InGaZnO4 [P2/m, monoclinic], Vac_{O}–N_{O} center, defect of net charge -1 at the O position 1.88–2.15 Å from 2 Ga and 1.97 Å from 2 Zn and the O position 1.90 Å from 2 Ga and 1.99–2.34 Å from 2 Zn, row-wise Ga/Zn order by r2SCAN => Bader charge of one Ga atom 2.8 Å from the defect center 1.83 e, Bader charge of one O atom 2.8 Å from the defect center -1.32 e, Bader charge of one Zn atom 2.8 Å from the defect center 1.26 e, Bader charge of one O atom 2.9 Å from the defect center -1.31 e, Bader charge of one O atom 3.3 Å from the defect center -1.27 e, Bader charge of one O atom 3.4 Å from the defect center -1.30 e
OH-terminated α-cristobalite SiO2(101) with 4.9 single Si-OH groups per nm², band of the O-H stretch of hydrogen-bonded OH bonded to Mo (one mode per cell) at the reacting site after the step O-MoCl4* + H2O → O-MoCl3(OH)* + HCl (earlier: MoCl5 binds at O-H and loses Cl as HCl), slab model with a cell area of 1.6 nm² by PBEsol (remark: such values missed their lab check in r2SCAN+rVV10; the product may have lower forms) => harmonic frequency 2578 1/cm